Calculated properties

- cleavage of the Si–H bond in Si(SiH3)3-H (Si cluster model) by aqueous HF2⁻, 1 M etchant, 4 more waters treated explicitly, associative channel: ωB97M-V/C-PCM//B3LYP-D4 (remark: this method missed its lab check; the change with temperature is unreliable) log10(k_Eyring/s⁻¹) per bond at 80 °C with 1 mol/L etchant -2.8
- cleavage of the Si(OH)-Si back bond (the Si-Si bond) by aqueous HF2⁻ and NH4⁺ at a corner of a ten-atom Si cluster capped with H, representing a Si(111) face, 3 additional explicit water molecules, 1 M preassociated etchant, associative pathway: r2SCAN-D4/SMD//B3LYP-D4 (remark: this method missed its lab check; the change with temperature is unreliable) log10(k_Eyring/s⁻¹) per bond at 80 °C with 1 mol/L pre-associated etchant 0.6
- the aqueous cleavage of the Si-O bond of Si(OH)3-OAs(OH)2 (a cluster model of arsenic-doped oxide) by OH⁻ with N(CH3)4⁺, 3 further explicit waters, etchant at 1 mol/L, its parts already together, associative path: LC-ωPBE-D3(BJ)/SMD//B3LYP-D4 (remark: this method missed its lab check; the change with temperature is unreliable) log10(k_Eyring/s⁻¹) per bond at 80 °C with 1 mol/L pre-associated etchant 6.5
- Ta–O bond cleavage in TaO(OH)2-OTaO(OH)2 (Ta2O5 cluster model) by two HF molecules in aqueous solution, microsolvated by 3 additional H2O, c(preassociated etchant) = 1 mol/L, entering ligand first adds to the metal center: LC-ωPBE-D3(BJ)/SMD//B3LYP-D4 (remark: this method missed its lab check; rough, as its top isn't a saddle; the metal has fewer neighbors than in many solids, so may react far more easily than its film; the metal may hold too few waters; ωB97M-V's barriers on metals are below measured ones; forms with a further bridge, which can be much lower, were left out) log10(k_Eyring/s⁻¹) per bond at 25 °C with 1 mol/L pre-associated etchant 0.5
- aqueous Al(OH)2(H2O)-PH2 + HF reaction (Al–P cleavage, AlP cluster model), extra explicit waters: 3, etchant: 1 M, path: new group binds to the metal first: DLPNO-CCSD(T)/CBS//B3LYP-D4 plus ωB97M-V/SMD solvation (remark: this method missed its lab check; the change with temperature is unreliable; the metal has fewer neighbors than in many solids, so may react far more easily than its film; the metal may hold too few waters; ωB97M-V's barriers on metals are below measured ones) log10(k_Eyring/s⁻¹) per bond at 80 °C with 1 mol/L etchant 5.6
- aqueous InF2(H2O)-OIn(OH)2(H2O) + HF reaction (In–O cleavage, In2O3 cluster model), extra explicit waters: 3, etchant: 1 M, path: new group binds to the metal first: ωB97M-V/C-PCM//B3LYP-D4 (remark: this method missed its lab check; the metal has fewer neighbors than in many solids, so may react far more easily than its film; the metal may hold too few waters; ωB97M-V's barriers on metals are below measured ones; forms with a further bridge, which can be much lower, were left out) log10(k_Eyring/s⁻¹) per bond at 25 °C with 1 mol/L etchant 2.8
- aqueous cleavage of the Si-N bond of Si(OSi(OH)3)(OH)2-NHSiH3 (a cluster model of nitride with silica on it) by OH⁻ with N(CH3)4⁺, 3 additional explicit water molecules, 1 M preassociated etchant, associative pathway: r2SCAN-D4/SMD//B3LYP-D4 (remark: this method missed its lab check; the change with temperature is unreliable; ωB97M-V's Si-N barriers are far below those from measured etch rates) log10(k_Eyring/s⁻¹) per bond at 80 °C with 1 mol/L pre-associated etchant 5.4
- aqueous OH⁻ cleavage of the Si-Sb bond of the SiF3-SbH2 cluster, a model of antimony-doped silicon, 1 M etchant, 3 more waters treated explicitly, associative channel: LC-ωPBE-D3(BJ)/SMD//B3LYP-D4 (remark: this method missed its lab check; the change with temperature is unreliable) log10(k_Eyring/s⁻¹) per bond at 80 °C with 1 mol/L etchant 6.2
- Si–H hydrolysis step for SiH2(SiH3)-H in water, facilitated by NH3 (silicon cluster model), 1 M etchant, 3 more waters treated explicitly, associative channel: DLPNO-CCSD(T)/CBS//B3LYP-D4 plus ωB97M-V/SMD solvation (remark: this method missed its lab check; the change with temperature is unreliable) log10(k_Eyring/s⁻¹) per bond at 80 °C with 1 mol/L etchant -3.9
- aqueous SiH2(GeH3)-OH + H3PO4 reaction (Si–O cleavage, SiGe cluster model), 3 extra explicit H2O, [etchant] = 1 M, direct route, no adduct: LC-ωPBE-D3(BJ)/SMD//B3LYP-D4 (remark: this method missed its lab check; the change with temperature is unreliable) log10(k_Eyring/s⁻¹) per bond at 80 °C with 1 mol/L etchant 1.8, log10(k_Eyring/s⁻¹) per bond at 160 °C with 1 mol/L etchant 2.0
- Si–O scission of SiF-O by H3PO4 in water, at a corner of a Si6O9 prism on the edge connecting its two triangles, the other corners carrying H, as a cluster model for SiO2, 1 M etchant, 3 more waters treated explicitly, associative channel: PBE0-D3(BJ)/SMD//B3LYP-D4 (remark: this method missed its lab check; the change with temperature is unreliable; the vibrations don't confirm a saddle) log10(k_Eyring/s⁻¹) per bond at 80 °C with 1 mol/L etchant 1.0, log10(k_Eyring/s⁻¹) per bond at 160 °C with 1 mol/L etchant 1.0
- aqueous silicon–hydrogen bond oxidation in the SiH(SiH3)F–H cluster model of Si with peracetic acid as the oxidizing agent, reactants plus 3 explicit H2O, etchant conc. 1 M, multistep oxidative route: PBE0-D3(BJ)/SMD//B3LYP-D4 (remark: this method missed its lab check; the change with temperature is unreliable) log10(k_Eyring/s⁻¹) per bond at 80 °C with 1 mol/L etchant 1.3
- HF-induced splitting of In(OH)F(H2O)-NHIn(OH)2(H2O) (InN model cluster) at its In–N bond with H3O⁺ as co-reactant under aqueous conditions, microsolvated by 3 additional H2O, c(preassociated etchant) = 1 mol/L, entering ligand first adds to the metal center: ωB97M-V/C-PCM//B3LYP-D4 (remark: this method missed its lab check; the change with temperature is unreliable; the metal has fewer neighbors than in many solids, so may react far more easily than its film; the metal may hold too few waters; ωB97M-V's barriers on metals are below measured ones; forms with a further bridge, which can be much lower, were left out) log10(k_Eyring/s⁻¹) per bond at 80 °C with 1 mol/L pre-associated etchant 3.9
- oxidative attack of aqueous HO2⁻ on the Si–H bond of SiH(OH)2-H, reactants plus 3 explicit H2O, etchant conc. 1 M, multistep oxidative route: PBE0-D3(BJ)/SMD//B3LYP-D4 (remark: this method missed its lab check; the change with temperature is unreliable) log10(k_Eyring/s⁻¹) per bond at 80 °C with 1 mol/L etchant 4.6
- the aqueous cleavage of the Ge-Si bond of GeH(SiH3)2-SiH3 (a cluster model of SiGe) by acid hydrolysis with H3O⁺, 3 further explicit waters, etchant at 1 mol/L, direct path with no adduct: LC-ωPBE-D3(BJ)/SMD//B3LYP-D4 (remark: this method missed its lab check; the change with temperature is unreliable; ωB97M-V's barriers for Ge and SiGe are far above those from measured etch rates) log10(k_Eyring/s⁻¹) per bond at 80 °C with 1 mol/L etchant -20.2, log10(k_Eyring/s⁻¹) per bond at 160 °C with 1 mol/L etchant -15.7
- Al-P bond oxidation in an aqueous medium with H2O2 as the oxidizing agent (AlP represented by an AlCl2(H2O)-PH2 cluster), reactants plus 3 explicit H2O, etchant conc. 1 M, multistep oxidative route: ωB97M-V/C-PCM//B3LYP-D4 (remark: this method missed its lab check; the change with temperature is unreliable; probably too high, as this functional overestimates saddles with a long O-O bond; the metal has fewer neighbors than in many solids, so may react far more easily than its film; the metal may hold too few waters; ωB97M-V's barriers on metals are below measured ones) log10(k_Eyring/s⁻¹) per bond at 80 °C with 1 mol/L etchant 0.6
- the aqueous cleavage of the Si-C bond of Si(CH3)(OH)2-CH3 (a cluster model of a low-k organosilicate) by F⁻, 3 further explicit waters, etchant at 1 mol/L, associative path: LC-ωPBE-D3(BJ)/SMD//B3LYP-D4 (remark: this method missed its lab check; the change with temperature is unreliable) log10(k_Eyring/s⁻¹) per bond at 80 °C with 1 mol/L etchant -15.9
- the aqueous cleavage of the Zr-O bond of ZrF3-OZr(OH)3 (a cluster model of ZrO2) by HF2⁻, 3 further explicit waters, etchant at 1 mol/L, a path on which the metal first binds the new group: ωB97M-V/C-PCM//B3LYP-D4 (remark: this method missed its lab check; the metal has fewer neighbors than in many solids, so may react far more easily than its film; the metal may hold too few waters; ωB97M-V's barriers on metals are below measured ones; forms with a further bridge, which can be much lower, were left out) log10(k_Eyring/s⁻¹) per bond at 25 °C with 1 mol/L etchant 4.7
- the aqueous cleavage of the Ge-O bond of Ge(GeH3)3-OGeH3 (a cluster model of germanium's native oxide) by H3PO4, 3 further explicit waters, etchant at 1 mol/L, associative path: LC-ωPBE-D3(BJ)/SMD//B3LYP-D4 (remark: this method missed its lab check; the change with temperature is unreliable) log10(k_Eyring/s⁻¹) per bond at 80 °C with 1 mol/L etchant 3.4, log10(k_Eyring/s⁻¹) per bond at 160 °C with 1 mol/L etchant 3.4
- Nb-O hydrolysis step in acidic wet etching of Nb2O5 (modeled by the NbO(OH)2-ONbO(OH)2 cluster) with aqueous H3O⁺, 3 additional explicit water molecules, 1 M etchant, hydrolysis: r2SCAN-D4/SMD//B3LYP-D4 (remark: this method missed its lab check; the change with temperature is unreliable; the metal has fewer neighbors than in many solids, so may react far more easily than its film; the metal may hold too few waters; ωB97M-V's barriers on metals are below measured ones; forms with a further bridge, which can be much lower, were left out) log10(k_Eyring/s⁻¹) per bond at 80 °C with 1 mol/L etchant 8.6, log10(k_Eyring/s⁻¹) per bond at 160 °C with 1 mol/L etchant 8.5
- Ge-Si bond oxidation in an aqueous medium with H2O2 as the oxidizing agent (SiGe represented by a GeH2F-SiH3 cluster), reactants plus 3 explicit H2O, etchant conc. 1 M, multistep oxidative route: r2SCAN-D4/SMD//B3LYP-D4 (remark: this method missed its lab check; the change with temperature is unreliable; another saddle is lower in this method; ωB97M-V's barriers for Ge and SiGe are far above those from measured etch rates) log10(k_Eyring/s⁻¹) per bond at 80 °C with 1 mol/L etchant 0.2
- HF2⁻-mediated Sn–O bond scission in the SnO2 model cluster Sn(OH)3-OSn(OH)3 in water, extra explicit waters: 3, etchant: 1 M, path: new group binds to the metal first: ωB97M-V/C-PCM//B3LYP-D4 (remark: this method missed its lab check; the metal has fewer neighbors than in many solids, so may react far more easily than its film; the metal may hold too few waters; ωB97M-V's barriers on metals are below measured ones; forms with a further bridge, which can be much lower, were left out) log10(k_Eyring/s⁻¹) per bond at 25 °C with 1 mol/L etchant 3.9
- the aqueous cleavage of the Si-O bond of Si(OSiH3)(OH)2-OSiH3 (a cluster model of SiO2) by HF2⁻, no further explicit waters, etchant at 1 mol/L, associative path: PBE0-D3(BJ)/SMD//B3LYP-D4 (remark: this method missed its lab check; the change with temperature is unreliable; with so few waters the barrier may be far off) log10(k_Eyring/s⁻¹) per bond at 80 °C with 1 mol/L etchant 6.0
- aqueous TaO(OH)2-OTaO(OH)2 + HF reaction (Ta–O cleavage, Ta2O5 cluster model), extra explicit waters: 6, etchant: 1 M, path: new group binds to the metal first: LC-ωPBE-D3(BJ)/SMD//B3LYP-D4 (remark: this method missed its lab check; the change with temperature is unreliable; the metal has fewer neighbors than in many solids, so may react far more easily than its film; the metal may hold too few waters; ωB97M-V's barriers on metals are below measured ones; forms with a further bridge, which can be much lower, were left out) log10(k_Eyring/s⁻¹) per bond at 80 °C with 1 mol/L etchant 3.5
- breaking of the Si–N bond of Si(NH2)2-NH by a water molecule with the aid of H3PO4 in aqueous medium (silicon nitride modeled as the ring cluster Si(NH2)2NH(SiH2NH)), 1 M etchant, 3 more waters treated explicitly, associative channel: ωB97M-V/C-PCM//B3LYP-D4 (remark: this method missed its lab check; the change with temperature is unreliable; ωB97M-V's Si-N barriers are far below those from measured etch rates) log10(k_Eyring/s⁻¹) per bond at 80 °C with 1 mol/L etchant 8.5, log10(k_Eyring/s⁻¹) per bond at 160 °C with 1 mol/L etchant 7.3
- Al–O bond cleavage in AlF2(H2O)-OAl(OH)2(H2O) (a cluster model of Al2O3) by H2O2 in aqueous solution with the reagent's O–O bond left intact, extra explicit waters: 3, etchant: 1 M, path: new group binds to the metal first: LC-ωPBE-D3(BJ)/SMD//B3LYP-D4 (remark: this method missed its lab check; the change with temperature is unreliable; the metal has fewer neighbors than in many solids, so may react far more easily than its film; the metal may hold too few waters; ωB97M-V's barriers on metals are below measured ones; forms with a further bridge, which can be much lower, were left out) log10(k_Eyring/s⁻¹) per bond at 80 °C with 1 mol/L etchant 3.3
- aqueous cleavage of the Sn-O bond of Sn(OH)3-OGa(OH)2(H2O) (a cluster model of an oxide of In, Ga, Zn or Sn, such as IGZO or ITO) by water, hydrolyzed in pure water, 3 more waters included explicitly: PBE0-D3(BJ)/SMD//B3LYP-D4 (remark: this method missed its lab check; the change with temperature is unreliable; the metal has fewer neighbors than in many solids, so may react far more easily than its film; the metal may hold too few waters; ωB97M-V's barriers on metals are below measured ones; forms with a further bridge, which can be much lower, were left out) log10(k_Eyring/s⁻¹) per bond at 80 °C in pure water 6.6, log10(k_Eyring/s⁻¹) per bond at 160 °C in pure water 7.7
- aqueous Ga(OH)F(H2O)-OGa(OH)2(H2O) + HCl reaction (Ga–O cleavage, Ga2O3 cluster model), microsolvated by 3 additional H2O, c(preassociated etchant) = 1 mol/L, entering ligand first adds to the metal center: ωB97M-V/C-PCM//B3LYP-D4 (remark: this method missed its lab check; the change with temperature is unreliable; the metal has fewer neighbors than in many solids, so may react far more easily than its film; the metal may hold too few waters; ωB97M-V's barriers on metals are below measured ones; forms with a further bridge, which can be much lower, were left out) log10(k_Eyring/s⁻¹) per bond at 80 °C with 1 mol/L pre-associated etchant 5.0
- aqueous-phase Si–O bond rupture by H2F3⁻ in a strained SiO2 model (Si(OH)2-O unit of the Si(OH)2O(SiH2O) ring), 1 M etchant, 3 more waters treated explicitly, associative channel: r2SCAN-D4/SMD//B3LYP-D4 (remark: this method missed its lab check; the change with temperature is unreliable) log10(k_Eyring/s⁻¹) per bond at 80 °C with 1 mol/L etchant 9.2
- Si–Si bond rupture in aqueous medium with OH⁻ as the etching species (silicon represented by the cluster SiH2F–SiH3), 1 M etchant, 3 more waters treated explicitly, associative channel: LC-ωPBE-D3(BJ)/SMD//B3LYP-D4 (remark: this method missed its lab check; the change with temperature is unreliable; rough, as its top isn't a saddle) log10(k_Eyring/s⁻¹) per bond at 80 °C with 1 mol/L etchant 6.7
- Si-O bond breaking by the H3PO4/H3O⁺ pair in the water-solvated Si(OSiH3)(CH3)2-OSiH3 cluster model of a low-dielectric-constant organosilicate, 3 additional explicit water molecules, 1 M preassociated etchant, associative pathway: r2SCAN-D4/SMD//B3LYP-D4 (remark: this method missed its lab check; the change with temperature is unreliable) log10(k_Eyring/s⁻¹) per bond at 80 °C with 1 mol/L pre-associated etchant -1.7, log10(k_Eyring/s⁻¹) per bond at 160 °C with 1 mol/L pre-associated etchant -0.8
- HF-induced splitting of Zr(OH)2F-OZr(OH)3 (ZrO2 model cluster) at its Zr–O bond with H3O⁺ as co-reactant under aqueous conditions, microsolvated by 3 additional H2O, c(preassociated etchant) = 1 mol/L, entering ligand first adds to the metal center: LC-ωPBE-D3(BJ)/SMD//B3LYP-D4 (remark: this method missed its lab check; the metal has fewer neighbors than in many solids, so may react far more easily than its film; the metal may hold too few waters; ωB97M-V's barriers on metals are below measured ones; forms with a further bridge, which can be much lower, were left out) log10(k_Eyring/s⁻¹) per bond at 25 °C with 1 mol/L pre-associated etchant 3.5